First-principles data

When neutral Hᵢ in Mg₃Ga [P-6m2, no. 187] (48-atom host supercell, Mg-rich regime) is calculated with SevenNet-0 (machine-learned potential), the formation energy E_f is -0.16 eV.
When neutral Au_Pd (site 5 of 5) in ZrPd₁₄Au [P4/mmm, no. 123] (pure-element reservoirs, 32-atom supercell) is calculated with PET-OMat-S (machine-learned potential), the formation energy E_f is -0.14 eV.
We ran rev-vdW-DF2 on neutral Zn_Pd in LaPdZnGe₂ [I-4m2, no. 119] (pure-element reservoirs, 25-atom supercell) (remark: doubtful: it includes the strain energy of another functional's geometry) and found that its formation energy E_f is 1.20 eV.
We ran PBEsol on a neutral H interstitial in Ag4CuIn [Cm] (36-atom cell, from the pure elements) and found that its formation energy E_f is 0.28 eV.
When neutral Bᵢ in Ba₂MoO₄ [I4/mmm, no. 139] (pure-element reservoirs, 35-atom supercell) is calculated with BLYP (remark: doubtful: it includes the strain energy of another functional's geometry), the formation energy E_f is 7.16 eV.
When a neutral H interstitial in CaCuW2O8 [P-1] (36-atom cell, from the pure elements) is calculated with HSE06 (remark: doubtful: it includes the strain energy of another functional's geometry), the formation energy E_f is -0.02 eV.
We ran MS1 on neutral Oᵢ in Hf₂Ti₄In₃ [C2/m, no. 12] (pure-element reservoirs, 27-atom supercell) (remark: doubtful: it includes the strain energy of another functional's geometry) and found that its formation energy E_f is -4.63 eV.
When neutral Pb_Po in lead polonide [Fm-3m, no. 225] (32-atom host supercell, Po-rich regime) is calculated with TPSS (remark: doubtful: it includes the strain energy of another functional's geometry), the formation energy E_f is 2.21 eV.